| compound | case | theory | shortest bond from adsorbate Ti to surface N [Å] |
|---|---|---|---|
| TiBr4/TiN(100), clean surface | coverage 0.86 per nm², intact | rev-vdW-DF2 | 1.96 |